Simulation summary

[PBE0-D3(BJ)] gaseous HfCp2(OEt)2: shortest Hf-C bond length (center to ligand) = 2.522 angstrom, maximum Hf-C distance between the central atom and its ligands = 2.547 angstrom, r(Hf-O) between the central atom and the ligand = 1.952 angstrom, IAO net atomic charge on the central hafnium atom = 1.43 e, net Bader charge on the Hf center = 2.43 e